Computed values

GaBN₂ (space group #156), (112̄0)-oriented surface, 8.6 Å thick film
functional: vdW-DF-cx
remark: doubtful: it includes the strain energy of another functional's geometry
surface energy: 0.90 J/m^2

Ti2TaNbO8 (space group Immm)
functional: DFT-PBE
remark: doubtful
density of electronic states g(E) within roughly 0.4 eV on either side of the Fermi level: 0.463 states/eV per atom
spin polarisation of the electronic states near the Fermi level: 32.89 %

CaMg2Bi2 (space group P-3m1), (0001) surface, 22.8 Å film
functional: DFT-r2SCAN
computed lowest direct band-gap energy E_dir: 1.215 eV

InAl₂N₃ (space group #156)
functional: DFT (LDA)
computed maximum gap around the Fermi energy: 0.688 eV
computed ε(lowest unoccupied) − ε(highest occupied): 0.688 eV

PdAg2 (space group Immm), (001) surface, 13.0 Å film
functional: DFT-PBE
N(E_F): 0.350 states/eV per atom

InGaAsSb (space group #25), (100)-oriented surface, 15.3 Å thick film
functional: PET-MAD-S 1.6 (machine-learned potential)
surface energy: 0.48 J/m^2

Al₃NPAs (space group #156), (112̄0)-oriented surface, 5.5 Å thick film
functional: DFT-PBE
remark: doubtful: it includes the strain energy of another functional's geometry
surface energy: 0.58 J/m^2

Sn₂Ge₃ (space group #12), (100)-oriented surface, 6.2 Å slab, dangling bonds saturated with H
functional: DFT-PBE
centre-to-centre vertical distance between the film's highest and lowest atoms other than hydrogen: 5.137 Å
smallest separation between two non-hydrogen atoms: 2.471 Å

GeSiO4 (space group C2221), (110) surface, 5.0 Å film
functional: DFT-PBEsol
surface energy: 0.57 J/m^2

Ac₂O₂BrCl (space group #99), sulfur dopant on a chlorine site (S_Cl), 1 of 4 replaced
functional: r2SCAN+D3(BJ)-ATM
total spin moment per cell: 1 μB
largest local magnetic moment (spin contribution): 0.698 μB

tetragonal scheelite BVO, (001)-oriented surface, 11.6 Å thick film
functional: PET-OMat-S (machine-learned potential)
surface energy: 0.32 J/m^2

InAlSe₂, ultrathin sheet
functional: DFT-PBE
remark: doubtful
ionisation energy: 6.14 eV

B1 lead(II) sulfide
functional: vdW-DF
computed maximum gap around the Fermi energy: 0.686 eV
computed ε(lowest unoccupied) − ε(highest occupied): 0.686 eV
experiment: band gap = 0.41 eV (bulk)

CdHgSe₂ (space group #115)
functional: DFT-HSE06
computed maximum gap around the Fermi energy: 0.681 eV
computed ε(lowest unoccupied) − ε(highest occupied): 0.681 eV

ZrCo₆Ge₆ (space group #162), bismuth dopant on a germanium site (Bi_Ge) (site 3 of 3), 1 of 18 replaced
functional: PBE+rVV10L
density of electronic states g(E) within roughly 0.4 eV on either side of the Fermi level: 0.776 states/eV per atom

Zn₂SeS (space group #156), (112̄0)-oriented surface, 3.9 Å thick film
functional: PET-MAD-S 1.6 (machine-learned potential)
surface energy: 0.37 J/m^2

MoRu4 (space group P-6m2), Co substituting for Ru (site 3 of 5), 4.17% Co
functional: DFT-PBEsol
a-axis lattice constant: 2.704 Å
c-axis length: 21.51 Å
⟨d⟩ from the doped site to its 12 NNs: 2.648 Å
change in average atomic volume: -0.715 %

K₂PtSi₂ (space group #164), (112̄0)-oriented surface, 8.6 Å thick film
functional: revPBE
remark: doubtful: it includes the strain energy of another functional's geometry
surface energy: 0.13 J/m^2

CdMgZn₂Te₄ (space group #6)
functional: DFT-PBEsol
longitudinal sound velocity v_l (polycrystalline): 3.516 km/s
shear sound speed (polycrystalline): 1.772 km/s
Θ_D (elastic): 188.8 K

Sn3SiGe4 (space group P-43m)
functional: DFT-r2SCAN
remark: doubtful: it includes the strain energy of another functional's geometry
energy of mixing ΔE_mix (reference states: SiGe and SnGe, both in space group F4̄3m): 31.46 meV per atom

Ta₄VC₅ (space group #71), (010)-oriented surface, 8.8 Å thick film
functional: DFT-PBEsol
surface energy: 1.72 J/m^2

HfV₂H₄ (space group #88)
functional: PET-OMat-S (machine-learned potential)
formation enthalpy: -0.32 eV/atom

α-PbO2-type stannic oxide, (001)-oriented surface, 10.5 Å thick film
functional: rSCAN
ionisation energy: 7.61 eV
experiment: SnO2 (P42/mnm): ionisation energy = 7.9 eV (valence band maximum relative to vacuum)

2H-aluminum nitride, (101̄0)-oriented surface, 16.2 Å thick film
functional: HSE06@PBE
computed lowest direct band-gap energy E_dir: 4.172 eV
experiment: bulk AlN (wurtzite, P63mc): band gap = 6.2 eV (300 K, direct)

PbSi₅Ge₆ (space group #156)
functional: DFT-r2SCAN
density of electronic states g(E) within roughly 0.4 eV on either side of the Fermi level: 0.084 states/eV per atom

FeTeS (space group #31), (100)-oriented surface, 3.6 Å thick film
functional: DFT-PBEsol
remark: doubtful
mean nearest-neighbour (NN) spacing: 2.212 Å
distance between the top and bottom atomic planes of the slab: 2.485 Å
closest atom–atom distance: 2.093 Å

hafnium disulphide, neutral hafnium vacancy defect (Vac_Hf) in a sheet, 36-atom host supercell
functional: DFT (LDA)
out-of-plane distance between the outermost atoms: 2.903 Å
average displacement of first-nearest-neighbor atoms away from the defect site: -0.014 Å
greatest distance moved by any host atom: 0.068 Å

In8AlGaAs10 (space group Pm)
functional: DFT-PBEsol
computed energy gap: 0.00 eV

TiWMoReS8 (space group Pmm2)
functional: PET-MAD-S 1.6 (machine-learned potential)
remark: doubtful: it includes the strain energy of another functional's geometry
energy of mixing ΔE_mix (reference states: W₂MoReS₈ and Ti₂MoReS₈, both in space group Pmm2): -43.51 meV per atom

Ti3CN2 (space group P-3m1)
functional: DFT-PBE
density of electronic states g(E) within roughly 0.4 eV on either side of the Fermi level: 0.363 states/eV per atom

InN (space group F-43m), (110) surface, 5.4 Å film
functional: AM05
surface energy: 1.40 J/m^2

cobalt monoboride (space group #62), nickel dopant on a cobalt site (Ni_Co), 1 of 16 replaced
functional: DFT-r2SCAN
density of electronic states g(E) within roughly 0.4 eV on either side of the Fermi level: 0.273 states/eV per atom